Computed values

Ga5InTe3Se3 (space group Cm)
functional: MACE-MPA-0+D3(BJ) (machine-learned potential)
ΔEf: -0.4 eV per atom

AlY(001) slab (space group Cmcm), 11.0-Å-thick slab
functional: DFT (LDA)
electronic density of states near the Fermi level (within about 0.2 eV): 0.882 states/eV per atom

GaAuCa(110) slab (space group C2/m), 7.8-Å-thick slab
functional: HSEsol
electronic density of states near the Fermi level (within about 0.2 eV): 0.559 states/eV per atom

IrCo3La2 (space group R-3m)
functional: hybrid DFT (HSE06)
computed band-gap energy: 0.0 eV

Al2In3AsSb4 (space group C2), neutral In-on-Sb antisite (next to 1 Al and 3 In), 30-atom cell, μi = μi(pure element)
functional: r2SCAN+D3(BJ)-ATM+SOC
remark: doubtful: it includes the strain energy of another functional's geometry
ΔEf: 1.9 eV

MgIn2Ga (space group I-4m2), (110) surface, 6.6 Å film
functional: DFT (r2SCAN)
surface formation energy: 0.5 J/m2

Heusler Co2MnSi, substitutional Ge impurity at the Co site, substituted fraction x = 1/16
functional: hybrid DFT (HSE06)
remark: doubtful: it includes the strain energy of another functional's geometry
substitution energy E_sub: 0.8 eV

NiPdTe(010) slab (space group Pnma), 9.4-Å-thick slab
functional: PET-OMat-S (machine-learned potential)
surface formation energy: 0.7 J/m2

MgBeC2N4 (space group C222)
functional: DFT (r2SCAN)
average volume per atom: 12 Å³ per atom

NiCo2FeB4 (space group Pm), substitutional Cr impurity at the Fe site, substituted fraction x = 1/4
functional: DFT (PBEsol)
substitution energy E_sub: 0.5 eV

Sc5SiTe4 (space group I4/m), (100) surface, 4.5 Å film
functional: DFT (r2SCAN)
surface formation energy: 0.8 J/m2

RhV7 (space group Im-3m), neutral vanadium-on-Rh antisite, periodic cell with 32 atoms
functional: r2SCAN+SOC
electronic density of states near the Fermi level (within about 0.4 eV): 1.268 states/eV per atom

Nb2MoW5 (space group Immm)
functional: DFT (r2SCAN)
average volume per atom: 16 Å³ per atom

GaAlAg4 (space group Pmc2_1)
functional: MS-B86bl
electronic density of states near the Fermi level (within about 0.4 eV): 0.275 states/eV per atom

InAgKCl6(100) slab (space group C2), 3.5-Å-thick slab
functional: DFT (PBEsol)
surface formation energy: 0.1 J/m2

Zr5TiZn4 (space group P4/mmm)
functional: DFT (r2SCAN)
electronic density of states near the Fermi level (within about 0.2 eV): 0.678 states/eV per atom

W2Nb2S5Se3 (space group P1), substitutional As impurity at the Se site (site 3 of 3), substituted fraction x = 1/6
functional: rMS-RPBEl
remark: doubtful: it includes the strain energy of another functional's geometry
substitution energy E_sub: 1.5 eV

Ta8Mo (space group I4/mmm), neutral N interstitial, 27-atom cell, from the pure elements
functional: OFR2
remark: doubtful: it includes the strain energy of another functional's geometry
ΔEf: -2.9 eV

AlGa2N2P(100) slab (space group Imm2), 10.2-Å-thick slab
functional: DFT (PBEsol)
ionization potential (IP): 5.5 eV

AgPd2AuO4 (space group P2/m), neutral Ag-on-Pd antisite (6-fold site), 24-atom cell, from the pure elements
functional: MACE-MPA-0 (machine-learned potential)
ΔEf: 1.2 eV

MgLaPt4Al2 (space group R-3m), (11-20) surface, 8.6 Å film
functional: r2SCAN+rVV10
surface formation energy: 1.6 J/m2

AlGaIn6N8 (space group Cm), neutral N monovacancy (site 3 of 8), periodic cell with 32 atoms
functional: hybrid DFT (HSE06)
computed widest DOS gap near the Fermi level EF: 1.648 eV
computed occupied-unoccupied gap: 0.000 eV

La2Ni3GaGe4 (space group P-4m2), neutral Ga-on-La antisite, 30-atom cell
functional: GAM
electronic density of states near the Fermi level (within about 0.4 eV): 0.486 states/eV per atom

Cs2InCl5 (space group I4mm)
functional: PET-OMat-S+D3(BJ) (machine-learned potential)
bulk modulus K: 11 GPa

ZnPtSc (space group Cmcm), neutral Zn self-interstitial, periodic cell with 36 atoms
functional: r2SCAN+D3(BJ)-ATM
electronic density of states near the Fermi level (within about 0.4 eV): 0.430 states/eV per atom

SnCs2Br2Cl4 (space group I4/mmm), substitutional I impurity at the Br site, substituted fraction x = 1/8
functional: WC
substitution energy E_sub: 0.5 eV

Cs2SnBr4I2 (space group I4/mmm)
functional: DFT (PBEsol)
modulus of rigidity (Hill average): 5.60 GPa
Young's modulus E in the Hill approximation: 14.36 GPa
c11: 18.57 GPa
c12: 5.48 GPa
c13: 8.99 GPa

AlB2 (aluminium diboride) (space group P6/mmm), substitutional Ag impurity at the Al site, substituted fraction x = 1/24
functional: DFT (LDA)
remark: doubtful: it includes the strain energy of another functional's geometry
substitution energy E_sub: 2.1 eV

Mo2NbSe4Te2, free-standing 2D crystal
functional: r2SCAN+SOC
workfunction: 5.3 eV

Ru6MoW (space group P-3m1), neutral Mo-on-Ru antisite (next to 3 Mo, 8 Ru and 1 W), periodic cell with 48 atoms
functional: hybrid DFT (HSE06)
electronic density of states near the Fermi level (within about 0.4 eV): 0.779 states/eV per atom

Na3LiWO5 (space group P-1), (010) surface, 11.4 Å film
functional: DFT (r2SCAN)
ionization potential (IP): 4.6 eV

Ba2Ag6In (space group P-3m1)
functional: OFR2
average volume per atom: 24 Å³ per atom